DFT results

Compound; Case; Functional; Remark; Quadrupole coupling C_Q of ¹⁷O [MHz]; Field-gradient asymmetry η
low-density amorphous structure of InGaZnO4 at 5.24 grams per cubic centimetre; "O atom (bonded to 1 In and 2 Ga; 2.85 Å from the defect) at an O vacancy holding one H (charge +1; as H on metal; the missing O was bonded to 2 Ga and 1 Zn; nearest metals Ga at 1.8 Å, Ga at 1.9 Å, Zn at 2.6 Å, Zn at 3.0 Å and Zn at 3.2 Å)"; DFT (r2SCAN); "such values missed their lab check; a learned potential made the glass"; 6.82; 0.55